formula, symmetry, system, theory, remark, result
monoclinic ZrO2, P21/c, "Ga on Zr's site next to Nb on Zr's site, charge -1, spin 1/2, about C1 symmetry, nucleus: Ga with 5 O at 1.93 to 2.09 Å, part of the defect, 3.15 Å from the atom with the most spin", r2SCAN on HSE06 geometries, -, site spin magnetisation (Voronoi-cell integration) 0.007 electrons
amorphous In-Zn oxide (In:Zn = 1:5), -, "O atom (bonded to 4 Zn; 3.16 Å from the defect) at an O vacancy (charge +2; the missing O was bonded to 1 In and 3 Zn; nearest metals Zn at 1.7 Å, Zn at 1.9 Å, Zn at 2.5 Å, In at 2.7 Å and Zn at 3.3 Å)", r2SCAN meta-GGA, "such values missed their lab check; a learned potential made the glass; includes a lasting rearrangement of the glass; the sign means little, as η is near 1", ¹⁷O QCC (C_Q) 3.09 MHz; η (EFG) 0.99
boron arsenide, F-43m, "interstitial beryllium at the 90° Shockley partial with an arsenic core, Burgers vector 1/6⟨112⟩, line along ⟨110⟩, glide plane (111), core structure: glide set, with the double-period reconstruction, one defect per 13.5 Å of line", HSE06 on r2SCAN geometries, "the same calculation in r2SCAN missed its lab check in Si; the core shifts or is rebuilt, so it depends on the defects' spacing; includes the potential of a charged line, which depends on the cell", "Eb to the dislocation, attraction positive, EF − E_VBM = 46% of Eg, q = -2 at the core and +2 in the bulk 3.75 eV"
iridium, Fm-3m, "cleavage along a (100) plane decorated with H interstitials, H sheet density 13.54 nm⁻² (1 per primitive in-plane cell), no net charge, cleaved between atomic layers 1.92 Å apart, then relaxed with H on the surface", r2SCAN meta-GGA, -, Bader charge on H -0.12 e; nearest H–Ir separation 1.783 Å; z(H) − z(topmost host atom) 1.15 Å
near-interface oxygen interstitial in SiO2/4H-SiC(11-20), -, "0.4 Å inward from interface 2 in amorphous SiO2, bonded to 1 C + 2 Si at q = 0 and to 2 Si at q = -2", HSE06 hybrid DFT, one site in one model, "spin-only total magnetic moment of the supercell, charge state 0 0.00 μ_B; O–C bond length, the shortest bond of the O atom, in charge state 0 1.447 Å; IAO charge on the oxygen atom (q = 0) -0.66 e"
amorphous indium gallium zinc oxide with an atomic ratio of In:Ga:Zn = 1:4:1, -, "O atom (neighbours Ga at 1.86 Å (which has 5 O), Ga at 1.89 Å (5 O), In at 2.11 Å (5 O)), defect-free quenched configuration #7", HSE06 ΔSCF on r2SCAN geometries, not checked against measurements; a learned potential made the glass, O 1s binding energy relative to the average for oxygen in the defect-free film -0.28 eV
amorphous Al2O3 on amorphous InGaZn4O7, -, Al atom (bonded to 3 O at 1.72 to 1.82 Å and 1 N at 1.90 Å; bonded to the added N; 0.6 Å into the amorphous InGaZn4O7 from the interface) at an O vacancy with added N (charge -1; 0.9 Å into the amorphous InGaZn4O7 from the interface) in a stack, HSE06 ΔSCF, atoms' shifts narrowly missed their lab check; one small model of the interface; the frozen core made Al's shifts 12% off in test molecules; includes this model's interface dipole, "Al 2p BE shift (reference: mean peak position inside the amorphous Al2O3, defect absent) -1.19 eV"
Si–O bond cleavage in SiF3-OSi(OH)3 (a cluster model of SiO2) by OH⁻ in aqueous solution, -, "plus 6 explicit H2O, etchant conc. 1 M, proceeding associatively", ωB97M-V/SMD//B3LYP-D4, this method missed its lab check, "electronic energy of INT3 (adduct) relative to the separated reactants -161.6 kJ/mol; ΔE_elec(TS4), 2 H transfers, referenced to separated reactants -118.1 kJ/mol; electronic energy of the adduct formed as the fourth intermediate, taking the reactants at infinite separation as zero -121.0 kJ/mol; TS5 (H transfer) ΔEel vs. infinitely separated reactants -118.7 kJ/mol; electronic energy of the fifth intermediate (adduct) relative to the separated reactants -133.6 kJ/mol; E_elec(PC) rel. to isolated reactants -165.4 kJ/mol"
C on O's site with added F near the interface of amorphous Al2O3 on amorphous InGaZnO4, -, 6.3 Å into the amorphous InGaZnO4 from interface 2, HISS, one site in one model; includes a wider rearrangement of the stack; a lower state of another sort isn't counted; an unsure charge correction; its depth differs with its charge; not checked against measurements, "passivation energy with respect to molecular F2 for EF at midgap of amorphous InGaZnO4 (exothermic < 0) -1.65 eV; passivation reaction energy at the midgap Fermi level of amorphous InGaZnO4, HF consumed and 1/2 H2 formed (negative if exothermic) 1.39 eV"
bare SnO2(110) in the rutile structure, -, "ordered monolayer of the amine C18H39N (R-NH2 → RNH2*, R = octadecyl), surface density 3.11 molecules per nm², 2 in each cell", rev-vdW-DF2, this kind of calculation missed its lab check; sensitive to the slab's thickness, "monolayer height, measured from the uncoated surface's highest atom to the molecules' highest atom with H omitted 12.8 Å"
"thermal ALD of TiN on N/Ti-terminated TiN(100) from Ti(N(CH3)2)3Cp, then (CH3)2NNH2", -, "doses: 10 Pa for 2 s then 100 Pa for 10 s, with 5 s purges", a mean-field microkinetic model on rev-vdW-DF2 (worse than guessing on published processes), "this model missed its lab check; the model lacks some of a nitride's states, so a lack of growth may be false; growth from the precursor alone may be false; the model has no sink for the precursor's carbon, so any that stays limits growth; the precursor may go on decomposing, so the real window may end far lower; the film may be impure", minimum ALD-window substrate temperature (50–400 °C scanned) 350 °C
"hydroxylated bixbyite In2O3(111), with 3.4 bridging OH per nm²", -, "reaction O-SnBr3* + H2O → O-SnBr2(OH)* + HBr (co-reactant's ligand exchange; following O-H* + SnBr4 → O-SnBr3* + HBr; the grafted Sn is bonded to one O and one OH of the surface), 1.78 nm² cell", r2SCAN+rVV10, -, zero-point energy correction to the activation energy from the adsorbed state -0.16 eV; ZPE(TS) − ZPE(separated reactants) -0.04 eV; ZPE correction to the adsorption energy of the unreacted adsorbed state 0.11 eV; zero-point energy correction to the reaction energy from the separated reactants to the separated products -0.05 eV
amorphous HfO2 on amorphous InGa3Zn2O8, -, Ga atom (bonded to 4 O at 1.79 to 1.92 Å; 2.3 Å from the defect's centre; 2.0 Å into the amorphous InGa3Zn2O8 from the interface) at an O vacancy with added 2 F (charge 0; 2.4 Å into the amorphous InGa3Zn2O8 from the interface) in a stack, HSE06 ΔSCF, atoms' shifts narrowly missed their lab check; one small model of the interface, "Ga 2p BE shift (reference: mean peak position inside the amorphous InGa3Zn2O8, defect absent) -0.17 eV"
C-type scandium oxide, -, "Mn on the Sc site (Mn_Sc), at the 8a Wyckoff position with 6 O nearest neighbours, average distance 2.12 Å", r2SCAN meta-GGA, -, Bader charge of the Mn atom in charge state +1 2.01 e; Bader charge of the Mn atom in charge state 0 1.82 e; Bader charge of the Mn atom in charge state -1 1.52 e
loss of H⁺ from [Ca(C2H7O7P2)(H2O)5]⁺ to give [Ca(C2H6O7P2)(H2O)5] in water, -, "ligand, in any protonation state: 1-hydroxyethane-1,1-diphosphonate", ωB97M-V/SMD//B3LYP-D4 with 12 explicit outer waters, this method missed its lab check; the method's mean absolute error on like measurements is 1.6 log units, pK_a at 25 °C 1.2; standard Gibbs free energy of reaction at 25 °C 7.0 kJ/mol
Si3N4 layer on the (111) surface of silicon, -, Si atom (bonded to 3 N at 1.76 to 1.87 Å and 1 Si at 2.50 Å; 2.1 Å from the defect's centre; 1.1 Å into the amorphous Si3N4 from the interface) at an N vacancy (charge -1; 1.2 Å into the amorphous Si3N4 from the interface) in a stack, HSE06 ΔSCF, atoms' shifts narrowly missed their lab check; one small model of the interface; the frozen core made Si's shifts 12% too large in test molecules, Si 2p core-level shift relative to the same atom in the defect-free structure -2.06 eV